First-principles data

We ran WC on K2PbSnGeS4 (space group Cm) (remark: doubtful: it includes the strain energy of another functional's geometry) and found that its energy of formation is -0.71 eV per atom.
When C2N2Se4 (space group P2_1/c) is calculated with rVV10, the energy of formation is 0.39 eV per atom.
When RuTaO4 (space group P2/c) is calculated with r2SCAN meta-GGA, the energy of formation is -2.15 eV per atom.
When CdMnOS (space group Pmmn) (ferromagnetic alignment) is calculated with DFT (PBEsol), the lattice constant a is 3.869 Å, the lattice constant b is 3.869 Å, the lattice constant c is 8.803 Å, the density is 5.430 g/cm³ and the mean distance to the nearest neighbour is 2.293 Å.
When K2NiPbO4 (space group P2/m) (FM state) is calculated with DFT (PBEsol), the net moment is 0.25 μB per atom.
We ran PET-MAD-S 1.6 (machine-learned potential) on MgLi2SiS4 (space group I-42m) and found that its lowest optical phonon at the zone centre (negative if imaginary) is 118.2 cm⁻¹.
We ran SevenNet-l3i5 (machine-learned potential) on EuCuTeF (space group P4/nmm) and found that its volume is 20.6 Å³ per atom.
When C12H14Cl2N2O8 (space group P-1) (at 3 GPa) is calculated with HSE06+D3, the longest distance from H to its first shell of neighbours is 1.085 Å and the change in volume is -12.50 %.